{"compound": "thallium scandium fluoride TlScF6", "space_group": "R-3, #148", "system": "pressurized to 5 GPa", "method": "r2SCAN meta-GGA", "calculated band gap [eV]": 4.63}
{"compound": "zincblende Si0.5Ge0.5", "system": "uniaxial strain ∥ [110]: +1.5%", "method": "mBEEF", "E(ε) − E(0) [meV atom⁻¹]": 1.761, "σ_uniaxial (tensile > 0) [GPa]": 1.853}
{"compound": "CsKAg2ZrS4", "space_group": "P2, #3", "system": "biaxially strained by +2.4% in the (010) plane", "method": "r2SCAN meta-GGA", "lowest optical phonon frequency at Γ (imaginary shown as negative) [cm-1]": 16.45, "average high-frequency dielectric constant": 4.168, "long-wavelength index of refraction (isotropic average)": 2.042}
{"compound": "Ba2NBr", "space_group": "R-3m, #166", "method": "r2SCAN meta-GGA", "lowest optical phonon frequency at Γ (imaginary shown as negative) [cm-1]": 63.38, "lattice thermal conductivity (κ_xx + κ_yy + κ_zz)/3 at 300 K [W/mK]": 1.386, "phonon thermal conductivity κ_ph in the plane normal to c at 300 K [W/mK]": 1.469, "lattice contribution to the c-axis thermal conductivity at 300 K [W/mK]": 1.221, "isotopically pure lattice thermal conductivity κ_pure at 300 K, averaged over x, y and z [W/mK]": 1.389}